At the GLLB-SC level, C4H6I2N2Zn in Cmcm (at 2 GPa) shows a calculated band gap of 5.68 eV.

At the hybrid DFT (HSE06) level, Pb3STe2 in P-3m1 shows a calculated band gap of 0.99 eV.

According to hybrid DFT (HSE06), Ag2InBr5 in Cmcm has a calculated band gap of 1.70 eV.

At the hybrid DFT (HSE06) level, Ca2O4Sn in Pnma shows a calculated band gap of 4.09 eV. Experimentally, Ca2O4Sn (Pbam) has a band gap of 5.05 eV.

According to hybrid DFT (HSE06), Ag3OPSe3 in Cm has a calculated band gap of 1.05 eV.

At the hybrid DFT (HSE06) level, Al3InN2Sb2 in Cmm2 shows a calculated band gap of 0.00 eV.

According to hybrid DFT (HSE06), CdSe4TeZn4 in R3m (-1% isotropic strain within the (0001) plane) has a calculated band gap of 0.63 eV.

At the DFT (r2SCAN) level, CdSe4Te2Zn5 in P31m (in the MgZn5Se4Te2 lattice) shows a calculated band gap of 1.49 eV.

According to r²SCAN50, Cs8SSeTe2 in P2/m (in the Rb8SeSTe2 lattice) has a calculated band gap of 4.86 eV.

According to hybrid DFT (HSE06), Mn2Pd5Sb in I4/mmm (remark: not the ground state) has a calculated band gap of 0.00 eV.

At the hybrid DFT (HSE06) level, FeMn3Pt4 in P4/mmm (remark: not the ground state) shows a calculated band gap of 0.00 eV.

According to PBE0, CO2 in Cmce (under 1 GPa pressure) has a calculated band gap of 9.31 eV.

At the SCAN level, elpasolite AlCs2F6K shows a calculated band gap of 7.90 eV.

According to DFT (r2SCAN), BeCaHP in P3m1 has a calculated band gap of 1.46 eV.

At the DFT (PBEsol) level, Cr2As in Fm-3m (remark: not the ground state) shows a calculated band gap of 0.00 eV.

At the hybrid DFT (HSE06) level, Be3CdHg3S7 in R3m shows a calculated band gap of 1.21 eV.